Simulation summary

| crystal | space group | case | functional | result |
|---|---|---|---|---|
| strontium orthogermanate (Sr2GeO4) | P21/c | - | r2SCANh | volume per atom 14.8 A^3/atom |
| Ag3 N1 O3 Se1 | R3c | Cl interstitial (Cl_i) | the study of a defect in HSE06 (with r2SCAN's lattice and size correction) | EA − E_VBM of the defect (HSE06) 0.76 eV; HSE06 depth of the defect's deepest level from the nearer band edge 0.76 eV |
| C8 Nb15 Pt1 | Cm | - | r2SCAN | rigidity modulus 116 GPa; Young's modulus 298 GPa |
| H1 Se2 V1 | P63/mmc | - | r2SCAN+rVV10 | net magnetization 0.00 μ_B/atom |